r2SCAN predicts that the (111) surface of orthorhombic intermetallic Ir15Ga16 (Cmmm) has a surface energy σ of 1.55 J m⁻². HSE06 predicts that SrMgPF (P4/nmm) has an atomic volume of 19.9 Å3/atom. r2SCAN gives triclinic tantalum niobium oxide (TaNb38O40) (P1) an atomic volume of 12.4 Å3/atom. r²SCAN+U gives tetragonal Li4Mn2TiSnO8 (P4122) an atomic volume of 10.1 Å3/atom.